Cu₂K₂S₄Ti in P4₂/mcm
functional: r²SCAN+rVV10
crystallographic density Dx: 3.30 g/cc
decomposition energy ΔEd (compound minus competing phases): -60 meV atom⁻¹
cohesive energy Ec: 4.27 eV per atom

CuCoF6 in P21/c
functional: DFT (r2SCAN)
crystallographic density Dx: 4.27 g/cc
decomposition energy ΔEd (compound minus competing phases): -22 meV atom⁻¹
cohesive energy Ec: 3.65 eV per atom

SbSiZr in Pnma
functional: DFT (r2SCAN)
crystallographic density Dx: 6.48 g/cc
decomposition energy ΔEd (compound minus competing phases): 59 meV atom⁻¹
cohesive energy Ec: 4.90 eV per atom
density of states at the Fermi level: 0.37 per eV per atom

AuO in I4₁/a
functional: r²SCAN+rVV10
crystallographic density Dx: 11.51 g/cc
cohesive energy Ec: 3.34 eV per atom

Li6Sb in Immm
functional: DFT-PBE
crystallographic density Dx: 1.93 g/cc
decomposition energy ΔEd (compound minus competing phases): 109 meV atom⁻¹
cohesive energy Ec: 2.02 eV per atom
density of states at the Fermi level: 0.24 per eV per atom

CrB-type CoTh
functional: DFT-PBE
crystallographic density Dx: 11.67 g/cc
decomposition energy ΔEd (compound minus competing phases): -104 meV atom⁻¹
cohesive energy Ec: 6.00 eV per atom
density of states at the Fermi level: 0.70 per eV per atom

CaGeSr in Pnma
functional: DFT (r2SCAN)
crystallographic density Dx: 3.26 g/cc
decomposition energy ΔEd (compound minus competing phases): 59 meV atom⁻¹
cohesive energy Ec: 3.26 eV per atom

H₂Li₄Mn₃S₆ in C2
functional: DFT (r2SCAN)
crystallographic density Dx: 2.37 g/cc
decomposition energy ΔEd (compound minus competing phases): 43 meV atom⁻¹
cohesive energy Ec: 3.61 eV per atom

BO₅PSr in P3₁21
functional: DFT (r2SCAN)
crystallographic density Dx: 3.75 g/cc
decomposition energy ΔEd (compound minus competing phases): -25 meV atom⁻¹
cohesive energy Ec: 6.10 eV per atom
measured: density = 3.77 g/cm³ (trigonal, experimental density)

B2 AuGd
functional: DFT (r2SCAN)
crystallographic density Dx: 12.40 g/cc
decomposition energy ΔEd (compound minus competing phases): 38 meV atom⁻¹
cohesive energy Ec: 4.57 eV per atom
density of states at the Fermi level: 0.53 per eV per atom

OsSbSe in P2₁/c
functional: DFT (r2SCAN)
crystallographic density Dx: 10.73 g/cc
decomposition energy ΔEd (compound minus competing phases): -71 meV atom⁻¹
cohesive energy Ec: 4.64 eV per atom
measured: density = 10.89 g/cm³ (arsenopyrite type, 298 K, X-ray density)

FeIr₂NaO₈ in C2/c
functional: r²SCAN+U
crystallographic density Dx: 7.32 g/cc
decomposition energy ΔEd (compound minus competing phases): 36 meV atom⁻¹